a shorted capacitor of tetragonal (P4mm) BaTiO3 (001) between Pt(001) electrodes, 17 cation planes thick, ending in TiO2, fcc Pt strained to fit the film, abrupt single-domain model by PBEsol in Quantum ESPRESSO on r2SCAN+rVV10 geometries (remark: the same calculation in HSE06 missed its lab check; carriers spilled into the film in r2SCAN+rVV10, so barriers and fields reflect a pinned band edge, not the interface) → electron Schottky barrier height with polarization pointing away from the interface 0.23 eV, Φn (P pointing toward the interface) -0.29 eV, EF − EV at the interface that the polarisation points away from 1.58 eV, p-type Schottky barrier with polarisation pointing towards the interface 2.10 eV
(0001)-oriented wurtzite Al0.67Sc0.33N between short-circuited titanium-terminated TiN(111) electrodes, 8 cation planes thick, ordered alloy with zigzag chains of the rarer cation, rock-salt TiN strained to fit the film, single domain, with Mg in place of all the outermost cations at its top interface, polarized toward the top interface by PBEsol with a finer k-mesh on r2SCAN+rVV10 geometries (remark: the same calculation in HSE06 missed its lab check; the electrode is strained by up to 5.6%; an interface reacted) → electron Schottky barrier height with polarization pointing away from the interface 0.35 eV, Φn (P pointing toward the interface) 0.92 eV, EF − EV at the interface that the polarisation points away from 2.41 eV, p-type Schottky barrier with polarisation pointing towards the interface 1.84 eV